Relaxed structures from a DFT study of interstitial H in amorphous SnO2

They can include metastable forms and reference structures, such as a clean host or a free molecule. Learned potentials proposed many of the starting structures, and made any amorphous part.

A periodic cell (1 H, 104 O and 52 Sn atoms, charge +1), relaxed in r2SCAN:
157
Lattice="12.5653 0 0 0 12.5653 0 0 0 12.5653" pbc="T T T"
O 7.431 5.633 0.011
O 4.62 6.249 0.045
Sn 4.439 8.261 0.002
O 0.063 1.072 0.106
O 8.979 8.153 0.082
O 12.021 8.355 0.108
O 6.373 8.896 0.168
O 3.941 10.292 0.167
O 10.756 10.57 0.28
Sn 8.266 2.332 0.385
Sn 0.987 7.119 0.541
Sn 2.042 1.48 0.565
O 1.97 3.529 0.762
O 8.188 10.939 0.946
O 9.833 0.839 1.034
Sn 0.048 10.153 1.124
O 3.935 1.44 1.189
Sn 10.588 4.677 1.186
O 12.369 5.709 1.446
Sn 7.84 8.894 1.629
O 7.058 1.339 1.695
O 8.74 3.783 1.755
O 5.738 4.648 1.769
O 2.288 6.155 1.823
O 5.342 11.966 1.847
Sn 11.607 1.341 1.885
O 11.88 3.316 1.863
O 1.083 8.673 2.05
Sn 7.567 5.395 2.136
O 4.246 8.015 2.079
O 9.576 6.149 2.249
Sn 1.178 4.472 2.343
Sn 4.238 5.844 2.303
O 1.084 1.143 2.42
O 2.171 11.038 2.36
Sn 7.352 12.034 2.393
O 7.087 7.291 2.659
O 9.643 8.98 2.734
O 11.936 11.308 2.692
Sn 4.877 1.131 2.901
Sn 2.875 9.234 2.875
O 6.945 10.086 3.054
O 3.155 4.341 3.296
O 9.099 12.072 3.467
O 11.256 1.623 3.825
O 12.156 7.125 3.828
Sn 10.214 7.252 3.82
Sn 10.391 10.563 3.812
Sn 1.597 12.32 3.768
O 5.326 2.602 4.11
O 3.405 0.501 4.216
O 0.72 4.391 4.225
O 7.484 5.093 4.204
O 6.344 12.521 4.171
O 8.285 2.3 4.308
O 4.813 6.031 4.361
O 10.324 4.776 4.497
O 4.077 10.134 4.453
O 2.364 8.233 4.559
Sn 9.692 0.953 4.81
Sn 6.149 10.201 4.879
Sn 6.641 6.67 5.117
O 10.721 9.082 5.109
O 1.112 10.837 5.109
O 8.754 7.293 5.22
Sn 3.544 4.622 5.269
Sn 0.827 7.109 5.345
O 10.853 11.887 5.341
Sn 6.574 1.689 5.401
Sn 8.726 4.034 5.394
Sn 11.849 3.954 5.452
O 1.164 0.776 5.635
O 6.066 8.408 5.722
O 8.143 10.329 5.682
O 2.601 2.858 5.76
Sn 2.685 9.788 5.984
O 10.225 2.558 6.221
H 1.706 3.012 6.212
O 2.155 5.812 6.209
Sn 3.271 1.013 6.29
O 8.288 0.648 6.366
O 12.091 5.865 6.389
O 7.179 3.321 6.451
Sn 9.281 8.836 6.547
Sn 12.508 12.034 6.464
O 5.174 1.183 6.641
O 5.923 11.113 6.639
O 1.082 8.64 6.694
O 0.387 3.392 6.987
O 4.497 4.327 6.973
O 3.164 11.643 6.984
O 6.589 5.978 7.068
O 9.09 4.869 7.286
Sn 7.769 11.569 7.478
O 10.952 7.943 7.593
O 3.756 9.208 7.603
O 11.303 0.414 7.8
O 12.22 10.642 7.791
Sn 0.743 5.183 7.91
O 9.324 10.306 7.939
O 8.353 7.665 7.958
Sn 9.738 1.714 8.07
O 3.177 1.751 8.345
Sn 7.223 4.244 8.254
Sn 4.774 10.929 8.28
Sn 9.939 6.399 8.425
Sn 0.052 8.77 8.477
Sn 6.369 7.347 8.608
Sn 3.928 3.651 8.711
O 4.462 6.691 8.666
O 1.214 7.01 8.719
O 6.347 12.346 8.8
O 8.98 0.011 8.864
O 6.282 9.577 8.899
O 8.168 2.549 8.996
O 5.761 2.94 9
O 11.565 5.301 9.032
O 2.056 4.32 9.146
Sn 3.05 7.925 9.09
Sn 10.679 11.367 9.054
O 10.906 2.479 9.494
O 0.956 0.367 9.637
O 1.689 9.341 9.586
O 6.481 5.428 9.75
O 3.542 11.358 9.809
O 9.021 5.146 9.85
Sn 2.902 0.707 10.047
O 11.511 9.725 9.95
Sn 6.669 1.414 10.098
O 10.01 7.551 10.225
O 7.174 7.744 10.473
Sn 10.739 4.21 10.587
O 4.195 8.777 10.57
Sn 12.268 1.443 10.685
O 4.005 4.223 10.77
O 10.876 12.482 10.761
O 4.846 1.045 10.936
Sn 6.964 9.714 10.89
O 8.929 10.381 10.858
O 12.549 3.468 11.123
O 2.2 2.216 11.185
Sn 1.935 4.215 11.284
Sn 2.472 10.179 11.302
Sn 8.651 6.574 11.351
O 6.244 11.444 11.392
O 8.123 0.852 11.513
O 1.326 6.023 11.477
Sn 10.503 9.008 11.541
Sn 5.755 4.82 11.642
O 6.774 3.052 11.687
O 10.436 5.687 12.03
O 0.794 10.827 12.046
O 2.77 12.445 12.01
O 10.001 3.146 12.174
Sn 9.423 11.954 12.166
O 2.395 8.336 12.315
Sn 4.761 12.178 12.499

A periodic cell (1 H, 104 O and 52 Sn atoms, charge +1), relaxed in HSE06:
157
Lattice="12.5653 0 0 0 12.5653 0 0 0 12.5653" pbc="T T T"
O 7.433 5.631 0.002
O 4.656 6.253 0.007
Sn 4.439 8.245 0
O 0.066 1.094 0.078
O 8.987 8.16 0.086
O 12.022 8.344 0.098
O 6.372 8.889 0.157
O 3.944 10.278 0.163
O 10.764 10.572 0.247
Sn 8.275 2.341 0.354
Sn 0.993 7.106 0.543
Sn 2.039 1.466 0.558
O 1.941 3.506 0.781
O 8.2 10.938 0.944
O 9.859 0.828 0.987
Sn 0.028 10.107 1.126
O 3.901 1.414 1.22
Sn 10.586 4.696 1.206
O 12.376 5.72 1.478
Sn 7.84 8.908 1.621
O 7.13 1.326 1.663
O 8.733 3.813 1.716
Sn 11.6 1.371 1.839
O 5.736 4.706 1.818
O 2.309 6.121 1.79
O 5.37 11.987 1.804
O 11.865 3.329 1.852
O 1.096 8.649 2.04
Sn 7.569 5.413 2.134
O 4.225 7.997 2.083
Sn 1.179 4.477 2.349
O 9.589 6.144 2.284
O 1.052 1.074 2.386
Sn 4.235 5.853 2.351
O 2.193 11.014 2.411
Sn 7.364 12.042 2.378
O 7.118 7.306 2.634
O 9.631 8.987 2.748
O 11.941 11.195 2.712
Sn 4.837 1.073 2.911
Sn 2.869 9.217 2.89
O 6.942 10.099 3.043
O 3.139 4.39 3.35
O 9.094 12.059 3.47
O 11.237 1.554 3.764
Sn 10.197 7.282 3.828
Sn 10.381 10.563 3.824
Sn 1.577 12.308 3.771
O 12.131 7.113 3.887
O 5.344 2.559 4.049
O 6.334 12.511 4.143
O 3.376 0.491 4.225
O 0.703 4.29 4.208
O 7.511 5.12 4.209
O 8.297 2.314 4.305
O 4.816 6.035 4.402
O 10.323 4.769 4.538
O 4.092 10.109 4.465
O 2.337 8.263 4.578
Sn 9.689 0.957 4.787
Sn 6.161 10.192 4.872
Sn 6.646 6.655 5.145
O 10.698 9.092 5.121
O 1.115 10.854 5.134
O 8.762 7.299 5.235
Sn 3.518 4.659 5.31
O 10.847 11.899 5.341
Sn 6.576 1.688 5.358
Sn 8.725 4.028 5.399
Sn 0.807 7.164 5.385
Sn 11.859 4.017 5.486
O 1.165 0.768 5.643
O 6.089 8.403 5.693
O 8.143 10.319 5.684
O 2.614 2.864 5.798
Sn 2.695 9.82 5.984
O 10.22 2.544 6.219
H 1.714 3.005 6.216
O 2.121 5.833 6.197
O 8.258 0.639 6.306
Sn 3.272 1.01 6.291
O 7.155 3.33 6.416
O 12.104 5.896 6.418
Sn 12.492 12.047 6.462
O 5.173 1.191 6.591
Sn 9.273 8.836 6.56
O 5.936 11.085 6.645
O 1.085 8.675 6.715
O 0.373 3.434 7.008
O 4.459 4.362 7.009
O 3.191 11.652 6.977
O 6.588 5.982 7.078
O 9.069 4.866 7.301
Sn 7.771 11.592 7.441
O 10.943 7.947 7.621
O 3.744 9.232 7.6
O 11.318 0.427 7.807
O 12.204 10.655 7.786
Sn 0.74 5.204 7.944
O 9.299 10.314 7.937
O 8.354 7.658 7.963
Sn 9.757 1.735 8.066
Sn 7.199 4.229 8.221
Sn 4.791 10.928 8.288
O 3.197 1.737 8.358
Sn 9.928 6.398 8.446
Sn 0.046 8.791 8.484
Sn 6.382 7.34 8.627
Sn 3.914 3.631 8.723
O 4.478 6.741 8.684
O 1.226 7.032 8.715
O 8.992 0.028 8.804
O 6.361 12.342 8.786
O 8.154 2.544 8.949
O 6.252 9.548 8.928
O 5.754 2.938 8.996
O 11.561 5.311 9.043
Sn 10.665 11.373 9.033
Sn 3.053 7.957 9.075
O 2.057 4.325 9.154
O 10.888 2.488 9.508
O 1.677 9.345 9.595
O 0.967 0.403 9.653
O 6.5 5.42 9.72
O 3.542 11.36 9.797
O 9.048 5.156 9.879
O 11.489 9.734 9.938
Sn 2.908 0.702 10.059
Sn 6.671 1.417 10.082
O 10.018 7.547 10.244
O 7.197 7.734 10.476
Sn 10.755 4.219 10.604
O 4.15 8.787 10.581
Sn 12.246 1.44 10.671
O 10.859 12.48 10.734
O 4.013 4.235 10.754
O 4.867 1.021 10.93
Sn 6.97 9.699 10.89
O 8.917 10.375 10.861
O 0.001 3.45 11.086
O 2.259 2.224 11.206
Sn 1.945 4.199 11.292
Sn 2.48 10.153 11.31
Sn 8.669 6.574 11.372
O 6.243 11.415 11.387
O 8.126 0.857 11.481
O 1.301 5.983 11.504
Sn 10.503 9.012 11.535
Sn 5.771 4.838 11.597
O 6.776 3.066 11.674
O 2.784 12.441 12.002
O 10.446 5.68 12.051
O 0.835 10.808 12.099
O 10.009 3.149 12.17
Sn 9.416 11.95 12.15
O 2.401 8.311 12.321
Sn 4.765 12.153 12.473

A periodic cell (104 O and 52 Sn atoms), relaxed in r2SCAN:
156
Lattice="12.5653 0 0 0 12.5653 0 0 0 12.5653" pbc="T T T"
Sn 4.647 12.063 0.039
O 12.548 0.949 0.076
O 7.369 5.593 0.05
Sn 4.586 8.132 0.055
O 9.068 8.088 0.137
O 12.05 8.334 0.081
O 10.85 10.587 0.137
O 6.485 8.843 0.273
Sn 8.18 2.319 0.377
Sn 1.04 7.099 0.478
Sn 1.971 1.374 0.56
O 3.849 10.09 0.647
O 1.873 3.41 0.775
O 9.748 0.811 0.996
Sn 0.152 10.195 0.955
O 8.309 10.909 0.991
O 3.868 1.332 1.208
Sn 10.446 4.708 1.184
O 12.274 5.78 1.487
O 2.327 5.866 1.613
O 7.005 1.302 1.679
O 11.723 3.307 1.749
Sn 7.952 8.866 1.67
Sn 11.508 1.312 1.847
O 8.604 3.79 1.763
O 1.319 8.742 1.806
O 5.341 11.914 1.916
O 5.503 4.828 1.978
O 4.261 7.905 2.119
Sn 0.952 4.427 2.242
Sn 7.429 5.377 2.189
O 2.035 11.246 2.311
O 0.969 1.206 2.367
O 9.579 6.118 2.356
Sn 7.393 12.018 2.366
O 11.924 11.326 2.542
Sn 3.097 9.55 2.552
Sn 4.067 5.986 2.686
O 9.769 8.948 2.723
O 7.151 7.299 2.769
Sn 4.874 1.084 2.901
O 7.044 10.085 3.045
O 9.118 12.027 3.486
O 11.204 1.578 3.805
Sn 10.427 7.245 3.811
Sn 10.494 10.572 3.756
Sn 1.503 12.488 3.765
O 0.917 3.5 3.941
O 12.369 7.065 3.859
O 5.365 2.583 4.029
O 2.601 5.541 4.108
O 3.31 0.672 4.206
O 7.671 5.1 4.233
O 4.166 10.379 4.238
O 6.376 12.498 4.158
O 8.296 2.258 4.305
O 2.455 8.527 4.313
O 5.078 5.88 4.53
O 10.561 4.654 4.634
Sn 6.195 10.267 4.832
Sn 9.661 0.892 4.857
Sn 6.876 6.757 5.07
Sn 1.351 7.014 5.12
O 10.842 9.105 5.068
O 1.058 10.982 5.079
O 8.938 7.289 5.211
Sn 12.15 3.671 5.339
O 10.91 11.882 5.327
Sn 6.575 1.657 5.379
Sn 8.853 3.976 5.425
O 6.031 8.435 5.516
O 1.102 0.951 5.649
Sn 3.818 4.852 5.722
Sn 2.741 9.992 5.743
O 8.149 10.277 5.741
O 0.301 5.547 6.077
O 2.801 3.218 6.159
Sn 3.196 1.238 6.267
O 10.124 2.421 6.258
O 7.111 3.36 6.327
O 8.211 0.56 6.383
O 2.842 6.434 6.526
Sn 9.398 8.837 6.511
Sn 12.529 12.11 6.507
O 5.12 1.301 6.623
O 5.923 11.215 6.565
O 1.335 8.587 6.653
O 3.137 11.765 6.862
O 6.547 6.127 7.004
O 12.534 3.214 7.202
O 8.958 4.866 7.295
O 3.89 9.293 7.253
O 4.736 4.514 7.479
O 10.97 7.757 7.481
Sn 7.742 11.459 7.54
O 12.256 10.589 7.716
O 11.258 0.382 7.828
O 8.334 7.733 7.912
O 9.412 10.267 7.922
Sn 0.505 4.969 8.007
Sn 9.61 1.669 8.093
Sn 6.899 4.192 8.119
Sn 2.861 7.704 8.113
Sn 4.728 10.982 8.153
O 3.085 1.604 8.401
Sn 0.036 8.687 8.36
Sn 9.761 6.375 8.451
O 1.002 6.847 8.588
Sn 6.357 7.431 8.586
Sn 3.773 3.449 8.819
O 6.348 9.675 8.791
O 6.278 12.309 8.829
O 8.002 2.526 8.904
O 8.939 12.494 8.883
O 11.37 5.247 9.016
O 4.453 7.124 9.023
Sn 10.721 11.324 9.031
O 5.634 2.831 9.138
O 1.941 4.241 9.176
O 1.86 9.086 9.291
O 0.864 0.283 9.606
O 10.741 2.408 9.56
O 6.4 5.424 9.648
O 3.456 11.248 9.694
O 8.912 5.146 9.923
O 11.534 9.629 9.872
Sn 2.805 0.545 10.105
Sn 6.57 1.345 10.139
O 9.938 7.534 10.208
O 7.133 7.758 10.469
Sn 10.608 4.169 10.604
Sn 12.21 1.407 10.652
O 10.842 12.427 10.728
O 3.887 4.087 10.807
O 4.638 9.201 10.888
Sn 6.753 9.719 10.906
O 8.839 10.312 10.882
O 4.736 0.908 10.966
Sn 2.621 9.789 11.038
O 12.449 3.41 11.085
O 2.068 2.107 11.177
Sn 1.855 4.146 11.327
Sn 8.584 6.585 11.397
O 8.098 0.86 11.473
Sn 5.711 4.8 11.488
O 1.022 5.867 11.499
Sn 10.508 8.968 11.503
O 6.266 11.469 11.64
O 6.661 3.018 11.718
O 0.966 10.529 11.775
O 10.391 5.684 12.026
O 2.586 8.03 12.052
Sn 9.372 11.909 12.103
O 2.708 12.313 12.06
O 9.874 3.163 12.2
O 4.658 6.201 12.347

A periodic cell (104 O and 52 Sn atoms), relaxed in HSE06:
156
Lattice="12.5653 0 0 0 12.5653 0 0 0 12.5653" pbc="T T T"
O 12.557 0.975 0.048
Sn 4.652 12.039 0.029
O 7.372 5.6 0.051
Sn 4.575 8.136 0.081
O 9.071 8.092 0.137
O 12.053 8.319 0.057
O 10.849 10.579 0.099
O 6.48 8.832 0.269
Sn 8.187 2.321 0.351
Sn 1.976 1.356 0.548
Sn 1.05 7.09 0.487
O 3.862 10.082 0.696
O 1.856 3.387 0.766
O 9.778 0.799 0.943
Sn 0.122 10.142 0.954
O 8.314 10.91 0.988
O 3.846 1.302 1.227
Sn 10.437 4.731 1.202
O 12.28 5.792 1.497
O 2.333 5.84 1.636
O 7.076 1.293 1.659
O 11.713 3.325 1.728
O 8.598 3.82 1.73
Sn 7.946 8.872 1.663
Sn 11.505 1.339 1.799
O 1.313 8.725 1.807
O 5.371 11.937 1.884
O 5.495 4.882 1.995
O 4.232 7.892 2.137
Sn 0.942 4.418 2.206
Sn 7.421 5.386 2.195
O 0.952 1.165 2.341
O 9.601 6.115 2.394
O 2.046 11.238 2.361
Sn 7.404 12.022 2.36
O 11.924 11.216 2.54
Sn 3.082 9.547 2.565
Sn 4.053 5.992 2.731
O 7.176 7.3 2.748
O 9.749 8.954 2.733
Sn 4.844 1.037 2.913
O 7.042 10.093 3.033
O 9.114 12.018 3.489
O 11.187 1.518 3.734
Sn 10.404 7.285 3.823
Sn 10.482 10.574 3.761
Sn 1.498 12.495 3.774
O 0.889 3.534 3.915
O 12.332 7.071 3.926
O 5.392 2.549 3.969
O 6.369 12.492 4.138
O 3.3 0.666 4.214
O 7.689 5.109 4.242
O 2.595 5.6 4.152
O 4.178 10.362 4.247
O 8.315 2.282 4.304
O 2.429 8.567 4.328
O 5.079 5.843 4.559
O 10.569 4.638 4.681
Sn 9.665 0.904 4.831
Sn 6.201 10.25 4.821
Sn 6.873 6.73 5.1
Sn 1.348 7.057 5.137
O 10.796 9.119 5.079
O 1.069 11.003 5.099
O 8.929 7.29 5.226
Sn 6.583 1.668 5.338
O 10.909 11.898 5.319
Sn 12.208 3.781 5.362
Sn 8.86 3.969 5.442
O 6.036 8.415 5.47
O 1.112 0.939 5.66
Sn 2.752 10.022 5.747
O 8.141 10.262 5.738
Sn 3.788 4.88 5.756
O 2.815 3.209 6.08
O 0.338 5.589 6.123
O 8.188 0.552 6.313
Sn 3.212 1.246 6.269
O 10.106 2.398 6.266
O 7.111 3.361 6.317
O 2.841 6.47 6.545
Sn 9.373 8.831 6.527
Sn 12.516 12.116 6.499
O 5.135 1.297 6.575
O 5.932 11.168 6.57
O 1.326 8.605 6.664
O 3.171 11.777 6.86
O 6.536 6.123 7.025
O 12.531 3.269 7.205
O 8.946 4.87 7.307
O 3.868 9.305 7.255
O 4.712 4.493 7.489
O 10.95 7.766 7.504
Sn 7.749 11.497 7.484
O 12.241 10.598 7.707
O 11.28 0.387 7.839
O 8.323 7.72 7.923
O 9.38 10.276 7.916
Sn 9.632 1.686 8.095
Sn 6.897 4.178 8.11
Sn 0.506 4.995 8.055
Sn 2.853 7.727 8.123
Sn 4.745 10.96 8.161
O 3.106 1.625 8.404
Sn 0.026 8.7 8.35
Sn 9.749 6.373 8.467
O 0.996 6.871 8.601
Sn 6.348 7.411 8.613
O 6.294 9.626 8.827
O 6.299 12.288 8.812
O 8.95 12.512 8.821
O 8.004 2.517 8.877
Sn 3.79 3.453 8.859
O 11.361 5.252 9.031
O 4.442 7.136 9.014
Sn 10.705 11.324 9.007
O 5.646 2.82 9.133
O 1.957 4.253 9.182
O 1.846 9.091 9.299
O 0.888 0.31 9.622
O 10.736 2.413 9.57
O 6.403 5.406 9.637
O 3.456 11.246 9.68
O 8.927 5.151 9.944
O 11.51 9.632 9.851
Sn 2.826 0.545 10.099
Sn 6.578 1.332 10.119
O 9.936 7.526 10.221
O 7.14 7.743 10.476
Sn 12.197 1.395 10.636
Sn 10.617 4.169 10.62
O 10.825 12.422 10.7
O 3.901 4.097 10.816
O 4.607 9.212 10.927
Sn 6.74 9.697 10.907
O 8.819 10.304 10.883
O 4.76 0.885 10.952
O 12.466 3.393 11.047
Sn 2.609 9.78 11.038
O 2.125 2.106 11.186
Sn 1.866 4.123 11.329
Sn 8.591 6.585 11.411
O 8.09 0.854 11.45
Sn 5.729 4.812 11.487
O 1.051 5.838 11.536
Sn 10.5 8.969 11.489
O 6.254 11.438 11.634
O 6.669 3.032 11.714
O 0.991 10.525 11.82
O 10.389 5.672 12.04
O 2.732 12.306 12.046
O 2.578 8.036 12.073
Sn 9.362 11.897 12.088
O 9.879 3.162 12.198
O 4.685 6.225 12.31

A periodic cell (1 H, 104 O and 52 Sn atoms, charge +1), relaxed in r2SCAN:
157
Lattice="12.5653 0 0 0 12.5653 0 0 0 12.5653" pbc="T T T"
O 7.431 5.635 0.026
Sn 4.438 8.261 0.012
O 0.062 1.067 0.096
O 4.619 6.25 0.056
O 8.985 8.149 0.095
O 12.014 8.345 0.131
O 6.378 8.878 0.182
O 3.945 10.29 0.178
O 10.759 10.57 0.287
Sn 8.264 2.32 0.383
Sn 2.041 1.47 0.565
Sn 0.981 7.11 0.569
O 1.963 3.518 0.8
O 8.191 10.918 0.938
O 9.824 0.829 1.02
Sn 0.047 10.137 1.14
O 3.938 1.415 1.183
Sn 10.576 4.661 1.192
O 12.361 5.692 1.492
Sn 7.854 8.876 1.644
O 7.061 1.309 1.678
O 8.727 3.769 1.76
O 5.727 4.648 1.778
O 2.275 6.141 1.829
O 5.345 11.942 1.848
Sn 11.6 1.329 1.868
O 11.858 3.298 1.853
Sn 7.561 5.378 2.15
O 4.242 8.01 2.094
O 1.077 8.661 2.083
Sn 4.231 5.853 2.305
O 9.579 6.13 2.266
O 1.083 1.124 2.404
Sn 1.161 4.456 2.394
O 2.175 11.034 2.363
Sn 7.36 12.013 2.385
O 7.094 7.277 2.686
O 11.948 11.269 2.717
O 9.664 8.949 2.753
Sn 4.871 1.093 2.901
Sn 2.881 9.24 2.886
O 6.956 10.067 3.05
O 3.135 4.413 3.35
O 9.103 12.036 3.463
O 11.262 1.509 3.801
Sn 10.261 7.212 3.83
Sn 10.399 10.537 3.833
Sn 1.584 12.318 3.763
O 12.209 6.986 3.857
O 5.379 2.576 4.057
O 3.394 0.494 4.214
O 0.731 3.893 4.228
O 7.508 5.086 4.212
O 6.354 12.477 4.176
O 8.297 2.286 4.296
O 4.86 6.058 4.364
O 10.358 4.778 4.528
O 4.097 10.15 4.456
O 2.37 8.276 4.588
Sn 9.688 0.923 4.801
Sn 6.171 10.217 4.877
H 1.881 2.898 5.136
Sn 6.696 6.697 5.101
O 10.781 9.037 5.107
O 1.117 10.865 5.131
O 8.793 7.286 5.226
Sn 3.611 4.704 5.311
Sn 6.581 1.672 5.388
Sn 8.743 4.013 5.391
Sn 0.836 7.186 5.403
O 10.84 11.855 5.377
Sn 11.863 3.97 5.54
O 1.176 0.811 5.638
O 2.71 2.895 5.665
O 6.096 8.422 5.72
O 8.185 10.319 5.671
Sn 2.715 9.837 5.996
O 10.216 2.533 6.204
O 2.139 5.812 6.167
O 8.274 0.634 6.348
Sn 3.261 1.04 6.299
O 7.176 3.315 6.432
O 12.125 5.901 6.403
Sn 9.315 8.833 6.549
Sn 12.512 12.064 6.473
O 5.169 1.188 6.626
O 1.109 8.696 6.733
O 5.952 11.104 6.651
O 4.504 4.318 7.017
O 3.182 11.666 6.995
O 6.597 5.984 7.054
O 0.226 3.413 7.16
O 9.098 4.856 7.295
Sn 7.79 11.567 7.479
O 10.965 7.947 7.613
O 3.775 9.23 7.61
O 11.32 0.439 7.812
O 12.23 10.662 7.803
O 9.339 10.303 7.946
Sn 0.73 5.179 7.958
O 8.361 7.669 7.955
Sn 9.748 1.735 8.07
Sn 7.199 4.239 8.232
O 3.168 1.764 8.343
Sn 4.799 10.942 8.296
Sn 9.93 6.403 8.442
Sn 0.057 8.787 8.503
O 4.465 6.707 8.648
Sn 6.377 7.348 8.605
O 1.228 7.022 8.714
O 8.996 0.021 8.849
Sn 3.918 3.654 8.752
O 6.363 12.35 8.802
O 6.29 9.573 8.914
O 8.159 2.552 8.978
O 5.751 2.933 9.006
O 11.563 5.354 9.085
Sn 3.061 7.943 9.088
Sn 10.69 11.378 9.055
O 2.07 4.351 9.189
O 10.885 2.485 9.521
O 0.957 0.37 9.64
O 1.695 9.348 9.604
O 6.468 5.42 9.739
O 3.547 11.359 9.81
O 9.016 5.151 9.868
Sn 2.902 0.705 10.046
O 11.515 9.734 9.965
Sn 6.672 1.419 10.096
O 10.003 7.562 10.237
O 7.174 7.731 10.479
Sn 10.74 4.223 10.602
O 4.192 8.774 10.584
Sn 12.265 1.449 10.68
O 4.009 4.219 10.806
O 10.878 12.481 10.762
O 4.847 1.041 10.932
Sn 6.967 9.702 10.906
O 8.928 10.374 10.86
O 12.552 3.469 11.127
O 2.209 2.219 11.195
Sn 1.935 4.216 11.322
Sn 2.473 10.181 11.32
Sn 8.655 6.574 11.366
O 6.24 11.433 11.394
O 8.124 0.848 11.5
O 1.302 6.018 11.503
Sn 10.507 9.009 11.552
O 6.775 3.051 11.69
Sn 5.763 4.822 11.651
O 10.443 5.694 12.049
O 2.768 12.435 12.003
O 0.792 10.817 12.065
O 9.991 3.154 12.18
Sn 9.419 11.946 12.161
O 2.39 8.337 12.343
Sn 4.763 12.177 12.499

A periodic cell (1 H, 104 O and 52 Sn atoms, charge +1), relaxed in HSE06:
157
Lattice="12.5653 0 0 0 12.5653 0 0 0 12.5653" pbc="T T T"
O 7.436 5.63 0.018
O 4.662 6.255 0.023
Sn 4.439 8.247 0.006
O 0.067 1.087 0.073
O 8.993 8.157 0.102
O 12.017 8.335 0.122
O 6.376 8.878 0.171
O 3.945 10.276 0.171
O 10.771 10.572 0.258
Sn 8.277 2.331 0.358
Sn 2.039 1.454 0.556
Sn 0.99 7.098 0.564
O 1.94 3.492 0.811
O 8.207 10.921 0.94
O 9.857 0.823 0.98
Sn 0.032 10.095 1.143
O 3.904 1.381 1.213
Sn 10.58 4.684 1.22
O 12.376 5.706 1.528
Sn 7.851 8.892 1.636
O 7.137 1.3 1.652
O 8.726 3.801 1.728
Sn 11.598 1.362 1.832
O 11.852 3.315 1.849
O 5.731 4.702 1.829
O 2.305 6.104 1.778
O 5.376 11.961 1.805
O 4.225 7.996 2.093
O 1.098 8.637 2.064
Sn 7.567 5.397 2.152
Sn 4.234 5.863 2.342
O 9.594 6.129 2.304
O 1.055 1.06 2.376
Sn 1.175 4.461 2.392
O 2.193 11.006 2.41
Sn 7.372 12.024 2.375
O 7.125 7.293 2.658
O 11.956 11.171 2.738
O 9.65 8.967 2.765
Sn 4.829 1.03 2.914
Sn 2.877 9.22 2.9
O 6.954 10.082 3.042
O 3.117 4.465 3.39
O 9.098 12.034 3.472
O 11.245 1.468 3.753
Sn 10.236 7.261 3.839
Sn 10.389 10.547 3.846
Sn 1.562 12.299 3.765
O 12.172 7.025 3.911
O 5.389 2.529 3.997
O 3.364 0.472 4.221
O 0.717 3.891 4.212
O 7.537 5.113 4.221
O 6.338 12.467 4.15
O 8.309 2.305 4.297
O 4.863 6.053 4.402
O 4.106 10.121 4.467
O 10.36 4.758 4.566
O 2.343 8.294 4.601
Sn 9.685 0.936 4.787
Sn 6.178 10.207 4.871
H 1.894 2.893 5.133
Sn 6.697 6.678 5.135
O 10.741 9.063 5.127
O 8.795 7.293 5.244
O 1.116 10.878 5.155
Sn 6.581 1.674 5.348
Sn 3.585 4.731 5.342
Sn 8.745 4.01 5.404
Sn 0.82 7.212 5.427
O 10.841 11.881 5.375
Sn 11.885 4.019 5.548
O 1.177 0.8 5.647
O 2.725 2.889 5.649
O 6.112 8.415 5.688
O 8.175 10.312 5.679
Sn 2.716 9.856 5.995
O 10.205 2.517 6.216
O 2.117 5.83 6.166
O 8.238 0.623 6.286
Sn 3.259 1.034 6.298
O 7.154 3.324 6.403
O 12.136 5.92 6.428
Sn 12.498 12.076 6.476
O 5.165 1.196 6.577
Sn 9.298 8.834 6.567
O 1.105 8.714 6.743
O 5.956 11.077 6.656
O 4.462 4.34 7.045
O 3.202 11.669 6.986
O 6.59 5.987 7.07
O 0.225 3.447 7.16
O 9.073 4.856 7.313
Sn 7.786 11.591 7.442
O 10.95 7.948 7.638
O 3.758 9.245 7.606
O 11.336 0.449 7.828
O 12.208 10.669 7.795
O 9.307 10.31 7.949
Sn 0.723 5.195 7.987
O 8.357 7.659 7.965
Sn 9.769 1.754 8.076
Sn 7.178 4.224 8.206
Sn 4.81 10.935 8.3
O 3.182 1.752 8.35
Sn 9.919 6.401 8.466
Sn 0.049 8.802 8.502
Sn 6.386 7.336 8.631
O 4.479 6.747 8.675
O 1.235 7.039 8.711
O 9.005 0.037 8.79
Sn 3.906 3.636 8.763
O 6.373 12.344 8.789
O 8.146 2.546 8.94
O 6.258 9.543 8.943
O 5.745 2.932 9.006
Sn 10.673 11.38 9.036
O 11.557 5.356 9.093
Sn 3.059 7.967 9.073
O 2.068 4.35 9.193
O 10.87 2.494 9.54
O 1.682 9.35 9.607
O 0.969 0.403 9.656
O 6.491 5.412 9.716
O 3.547 11.361 9.796
O 9.045 5.16 9.902
O 11.495 9.739 9.95
Sn 2.908 0.7 10.054
Sn 6.675 1.418 10.084
O 10.011 7.557 10.258
O 7.196 7.724 10.486
Sn 10.758 4.231 10.625
O 4.15 8.784 10.589
Sn 12.245 1.442 10.67
O 10.861 12.477 10.737
O 4.017 4.234 10.79
O 4.867 1.018 10.926
Sn 6.974 9.691 10.904
O 8.92 10.37 10.867
O 0.004 3.448 11.095
O 2.267 2.224 11.211
Sn 1.943 4.199 11.326
Sn 2.479 10.153 11.323
Sn 8.674 6.575 11.39
O 6.241 11.409 11.391
O 8.131 0.855 11.474
O 1.272 5.976 11.524
Sn 10.508 9.014 11.548
Sn 5.78 4.838 11.609
O 6.778 3.063 11.682
O 2.781 12.43 11.992
O 10.455 5.688 12.075
O 0.832 10.798 12.115
O 10.004 3.16 12.184
Sn 9.417 11.944 12.151
O 2.398 8.307 12.335
Sn 4.765 12.153 12.474
